Calculated properties

Compound & Space group & Case & Functional & Result \\
\hline
MoS$_3$SeTa & P3m1, #156 & - & revTPSS & DOS within ~0.2 eV of E$_F$ 0.422 states/eV per atom \\
Ga$_3$In$_2$P$_4$Sb & Imm2, #44 & on the lattice of Ga3In2As4Sb & optB88-vdW & DOS within ~0.2 eV of E$_F$ 0.047 states/eV per atom \\
MoPt3 & Pmmn & - & DFT-PBEsol & DOS within ~0.2 eV of E$_F$ 0.713 states/eV per atom \\
Al$_2$LaSb & P4/mmm, #123 & on the lattice of LaSn2Sb & vdW-DF-C09 & DOS within ~0.2 eV of E$_F$ 0.607 states/eV per atom; average Fermi velocity 6.660 10⁵ m/s \\
L12 Pt3Sn & Pm-3m & +1% biaxial strain in the (111) plane, other dimensions held & DFT-PBEsol & DOS within ~0.2 eV of E$_F$ 0.315 states/eV per atom; average Fermi velocity 3.024 10⁵ m/s; strain energy E$_s$ 4.993 meV atom⁻¹; mean biaxial stress (tension positive) 4.798 GPa \\
NbSeTe$_3$W & P3m1, #156 & - & PBEsol+SOC & DOS within ~0.2 eV of E$_F$ 0.591 states/eV per atom \\
Al$_2$IrPt & Fm-3m, #225 & - & r2SCAN+rVV10 & DOS within ~0.2 eV of E$_F$ 0.568 states/eV per atom; average Fermi velocity 5.336 10⁵ m/s \\
ZnPd2In & Fm-3m & - & HISS & DOS within ~0.2 eV of E$_F$ 0.276 states/eV per atom; average Fermi velocity 12.92 10⁵ m/s \\
CuGa$_2$SnSr & Imm2, #44 & - & MGGAC & DOS within ~0.2 eV of E$_F$ 0.333 states/eV per atom \\
C$_3$GeSi$_4$ & P-43m, #215 & -1.6% biaxial strain in the (001) plane & rMS-RPBEl & DOS within ~0.2 eV of E$_F$ 0.132 states/eV per atom; strain energy E$_s$ 6.179 meV atom⁻¹; mean biaxial stress (tension positive) -4.902 GPa \\
AsB$_4$N$_2$P & P3m1, #156 & at 12 GPa & DFT (LDA) & DOS within ~0.2 eV of E$_F$ 0.084 states/eV per atom \\
AuCdNi$_2$ & P4/mmm, #123 & +1% uniaxial strain along [100], other dimensions held & BEEF-vdW & DOS within ~0.2 eV of E$_F$ 0.955 states/eV per atom; average Fermi velocity 2.820 10⁵ m/s; strain energy E$_s$ 0.628 meV atom⁻¹; tension-positive uniaxial stress 1.736 GPa \\